Computed values

CuMgMn3O8 (space group C2/m) | r2SCAN+U | quadrupole coupling size (Mg) 7.01 MHz | highest NQR line (Mg) 1.91 MHz
CuRhYZr (space group F-43m) | DFT (r2SCAN) | colour CIELAB (L*) 74 | colour CIELAB (a*) 0.00 | colour CIELAB (b*) 13 | colour CIELAB (C*) 13
BLaRu2Sn2 (space group P4/mmm) | DFT (r2SCAN) | states at Fermi level with spin-orbit coupling 0.37 per eV per atom
Ba2CuMgV2F14 (space group C2/c) | hybrid DFT (HSE06) | calculated least direct gap 3.19 eV
F9Li2PuRb3 (space group P-3m1) | r2SCAN+U | other spins edge below the valence band top 0.47 eV | other spins edge above the conduction band bottom 1.00 eV
AgCrS4Zr (space group P2/m) | DFT (r2SCAN) | mean spins with what they induce (Cr) 3 μB
GdHIF (space group R-3m), 155Gd Mössbauer spectrum | r2SCAN+rVV10 | isomer shift against a source in SmPd3 (Gd) 0.63 mm/s | quadrupole coupling (Gd) 1.12 mm/s | field gradient Vzz (Gd) 2.55 ×10²¹ V/m² | field gradient's asymmetry (Gd) 0.01
La2Mg17Ru4 (space group I-42m) | DFT (r2SCAN) | quadrupole coupling size (Ru) 144 MHz | highest NQR line (Ru) 43.3 MHz